Calculated properties

- HgCd3Te4 (P-4m2), (001) surface, ending in half a plane of Hg over Te, from the bulk band edges: HSE electron affinity 4.3 eV
- In₄As₃P (Pmm2), (100) slab, top layer In₂AsP, then In₂As₂, from the bulk band edges: r2SCAN+rVV10 electron affinity 4.8 eV
- Mg₂SnSiP₄ (I4̄), (110) slab, top layer P, then MgSn, from the bulk band edges: HSE electron affinity 3.5 eV
- CsCuBr3 (C2221), (001) surface, ending in half a plane of CsBr over Br, from the bulk band edges: HSE electron affinity 5.2 eV
- Hf2Ru3Sb2 (R3m), (10-11) surface, ending in Sb over Ru, Hf, Ru, Sb and Ru, from the bulk band edges: HSE electron affinity 3.2 eV
- MgSc2S4 (Fd-3m), (100) surface, ending in half a plane of Mg over 2 S, from the bulk band edges: HSE electron affinity 3.7 eV
- Hg₅O₄Cl₂ (Ibam), (010) slab, top layer half a layer of Hg, then Cl, from the bulk band edges: r²SCAN electron affinity 6.0 eV
- 33R-carborundum, (112̄0) slab, top layer SiC, then SiC, from the bulk band edges: r²SCAN electron affinity 3.8 eV [experiment: SiC (4H, P63mc): electron affinity 3.5 eV (300 K)]